First-principles data

DFT-PBEsol run on Cu [Fm-3m, No. 225], Cr on Cu's site at the 1/2⟨110⟩ 60° dislocation, Burgers vector 1/2⟨110⟩, line along ⟨110⟩, glide plane (111), one defect per 7.6 Å of line finished: distance from Cr to its nearest atom (at the core) = 2.48 Å, Löwdin charge of Cr (at the core) = 0.08 e, Hirshfeld moment of Cr (at the core) = 3.12 μB, distance of its best site from the core's centre = 3.5 Å, excess Voronoi volume of its best site in the clean core = 5.9 %
DFT-PBEsol run on Al [Fm-3m, No. 225], Cr on Al's site at the 1/2⟨110⟩ edge dislocation, Burgers vector 1/2⟨110⟩, line along ⟨112⟩, glide plane (111), one defect per 9.8 Å of line finished: distance from Cr to its nearest atom (in the bulk) = 2.75 Å, Löwdin charge of Cr (in the bulk) = 0.50 e, Hirshfeld moment of Cr (in the bulk) = 1.40 μB
DFT-r2SCAN run on GaN [P63mc], Cr on Ga's site at the threading screw (c-type) dislocation, Burgers vector [0001], line along [0001], lowest core structure found, one defect per 10.4 Å of line (remark: an electronic state is unsure) finished: distance from Cr to its nearest atom (at the core, charge +1) = 1.77 Å, Löwdin charge of Cr (at the core, charge +1) = 0.98 e, Hirshfeld moment of Cr (at the core, charge +1) = 1.95 μB, distance of its best site from the core's centre (charge +1) = 1.7 Å, excess Voronoi volume of its best site in the clean core (charge +1) = 7.6 %
DFT-PBEsol run on Ru [P6_3/mmc, No. 194], Cr on Ru's site at the prismatic ⟨a⟩ edge dislocation, Burgers vector 1/3⟨11-20⟩, line along [0001], glide plane (1-100), one defect per 8.5 Å of line finished: distance from Cr to its nearest atom (at the core) = 2.46 Å, Löwdin charge of Cr (at the core) = 0.35 e, distance of its best site from the core's centre = 1.6 Å, excess Voronoi volume of its best site in the clean core = -4.3 %
DFT-r2SCAN run on Si [Fd-3m, No. 227], interstitial Cr at the 90° Shockley partial, Burgers vector 1/6⟨112⟩, line along ⟨110⟩, glide plane (111), core structure: glide set, with the single-period reconstruction, one defect per 15.4 Å of line finished: distance from Cr to its nearest atom (at the core, charge +1) = 2.56 Å, Löwdin charge of Cr (at the core, charge +1) = 0.78 e, Hirshfeld moment of Cr (at the core, charge +1) = 3.84 μB, distance of its best site from the core's centre (charge +1) = 3.0 Å, excess Voronoi volume of its best site in the clean core (charge +1) = 1.7 %
DFT-PBEsol run on Rh [Fm-3m, No. 225], Cr on Rh's site at the 1/2⟨110⟩ edge dislocation, Burgers vector 1/2⟨110⟩, line along ⟨112⟩, glide plane (111), one defect per 9.3 Å of line finished: distance from Cr to its nearest atom (at the core) = 2.52 Å, Löwdin charge of Cr (at the core) = 0.37 e, distance of its best site from the core's centre = 3.9 Å, excess Voronoi volume of its best site in the clean core = -2.9 %
DFT-PBEsol run on Mo [Im-3m, No. 229], Cr on Mo's site at the 1/2⟨111⟩ edge dislocation, Burgers vector 1/2⟨111⟩, line along ⟨112⟩, glide plane (110), one defect per 7.7 Å of line finished: distance from Cr to its nearest atom (at the core) = 2.35 Å, Löwdin charge of Cr (at the core) = 0.28 e, distance of its best site from the core's centre = 1.0 Å, excess Voronoi volume of its best site in the clean core = -3.4 %